Calculated properties

According to DFT-r2SCAN, Fe4 Sb1 Si1 [P4/mmm] has a formation energy per atom of 0.40 eV atom⁻¹. At the DFT-r2SCAN level, Mg2 O3 Ti1 [P-6m2] shows a formation energy per atom of -2.83 eV atom⁻¹. At the DFT-r2SCAN level, bismuth trioxide [P2_12_12] shows a formation energy per atom of -1.25 eV atom⁻¹. When Bi2O3 (P21/c) is measured, the formation enthalpy is -137.8 kcal/mol. At the DFT-r2SCAN level, N9 Si4 Ta3 [P-6m2] shows a formation energy per atom of -1.21 eV atom⁻¹. At the r2SCAN+U level, Co1 La16 Ni7 O32 [P2/m] shows a formation energy per atom of -3.04 eV atom⁻¹. At the r2SCAN+rVV10 level, K6In2NHS5 [P1] shows a formation energy per atom of -1.08 eV atom⁻¹. At the DFT-r2SCAN level, Li3InN2 [Ia-3] shows a formation energy per atom of -0.45 eV atom⁻¹. At the DFT-r2SCAN level, Co3 Cu8 Ni1 [P3m1] shows a formation energy per atom of 0.03 eV atom⁻¹. At the HSE06+D3 level, Al8 Mg3 S10 Sc2 Te8 [R-3m] shows a formation energy per atom of -1.13 eV atom⁻¹. According to HSE06+D3, GaSBr [Pca21] has a formation energy per atom of -0.88 eV atom⁻¹. At the DFT-HSE06 level, N4 O1 Ta2 Ti1 [Cmcm] shows a formation energy per atom of -1.55 eV atom⁻¹. According to DFT-r2SCAN, BaIr2S4 [P21/m] has a formation energy per atom of -1.04 eV atom⁻¹. According to DFT-r2SCAN, manganese disilicide [P4/mmm] has a formation energy per atom of -0.19 eV atom⁻¹. According to DFT-r2SCAN, lithium metaantimonate [C2/m] has a formation energy per atom of -1.84 eV atom⁻¹. At the B3LYP level, nickel(II) orthosilicate spinel shows a formation energy per atom of -2.10 eV atom⁻¹. As measured, it has a formation enthalpy of -328 kcal/mol (spinel, 298 K). At the r2SCAN+rVV10 level, Se22 Sn12 Ta5 [P1] shows a formation energy per atom of -0.64 eV atom⁻¹. According to r2SCAN+rVV10, Ag3 As2 Cs7 I6 Rb2 [R-3m] has a formation energy per atom of -1.23 eV atom⁻¹. At the DFT-r2SCAN level, Ac1 P2 Ru2 [I4/mmm] shows a formation energy per atom of -1.12 eV atom⁻¹. According to DFT-r2SCAN, LiReO4 [P42/nmc] has a formation energy per atom of -1.97 eV atom⁻¹. When LiReO4 (phase not stated) is measured, the formation enthalpy is -253.4 kcal/mol (298 K). According to DFT-r2SCAN, CoSnGe [F-43m] has a formation energy per atom of 0.08 eV atom⁻¹. According to DFT-HSE06, As1 Ge1 Hf2 S4 [P-3m1] has a formation energy per atom of -1.32 eV atom⁻¹. According to DFT-r2SCAN, Hf22 N23 [P-3m1] has a formation energy per atom of -1.73 eV atom⁻¹. At the r2SCAN+D3 level, Hf4 Te5 [P6_3/mmc] shows a formation energy per atom of -0.81 eV atom⁻¹. At the r2SCAN+rVV10 level, Ga2SbO5 [Cmcm] shows a formation energy per atom of -1.73 eV atom⁻¹.